AgCu2Ni [I4/mmm] by DFT-PBEsol -> frequency of the lowest Γ-point optical mode (negative values denote imaginary frequencies) 148.6 cm⁻¹, phonon-limited basal-plane resistivity at 300 K 2.862 μΩ cm, phonon-induced electrical resistivity in the c direction at 300 K 2.161 μΩ cm, electron-phonon coupling constant λ 0.082, conduction-electron mean free path at 300 K 37.49 nm